Simulation summary

Calculations on Sc2S2Te(010) (Immm, no. 71) (7.6 Å slab) with MACE-MPA-0 (machine-learned potential) yield a surface energy per unit area of 0.3 J m-2.

Calculations on Hf2Ta2CN3(11-20) (P-3m1, no. 164) (6.1 Å slab) with PBEsol yield a surface energy per unit area of 3.0 J m-2.

Calculations on Ti2VSi2Ge(010) (Cmmm, no. 65) (8.6 Å slab) with PET-OMat-S (machine-learned potential) yield a surface energy per unit area of 1.0 J m-2.

With HSE06, we obtain for Pd2AsTe(11-20) (P-6m2, no. 187) (4.0 Å slab) (remark: doubtful: it includes the strain energy of another functional's geometry) a surface energy per unit area of 0.4 J m-2.

With MACE-MPA-0 (machine-learned potential), we obtain for Mn3Fe4(11-20) (R3m, no. 160) (6.1 Å slab) (remark: not the ground state) a surface energy per unit area of 2.8 J m-2.

Calculations on Ti2Al3(100) (I4/mmm, no. 139) (4.2 Å slab) with PET-OMAD-S (machine-learned potential) yield a surface energy per unit area of 1.7 J m-2.

Calculations on VPtGa(110) (I4mm, no. 107) (3.9 Å slab) with PBEsol yield a surface energy per unit area of 1.9 J m-2.

Calculations on WIr3(100) (Pmmn, no. 59) (8.7 Å slab) with r²SCAN+SOC (remark: doubtful: it includes the strain energy of another functional's geometry) yield a surface energy per unit area of 2.8 J m-2.

With r2SCAN, we obtain for Cr2Fe(001) (Fmmm, no. 69) (11.9 Å slab) (remark: doubtful: the cells may be in different spin or electronic states, so their differences needn't come from the stated change) a surface energy per unit area of 3.8 J m-2.

With r²SCAN+rVV10, we obtain for V4Ru4Ni5(100) (I4/m, no. 87) (4.6 Å slab) a surface energy per unit area of 3.3 J m-2.

With optB88-vdW, we obtain for HfTiSi(010) (Pnma, no. 62) (7.3 Å slab) (remark: doubtful: it includes the strain energy of another functional's geometry) a surface energy per unit area of 2.3 J m-2.

Calculations on V11Cr(010) (Cmmm, no. 65) (18.8 Å slab) with r²SCAN+rVV10 yield a surface energy per unit area of 3.0 J m-2.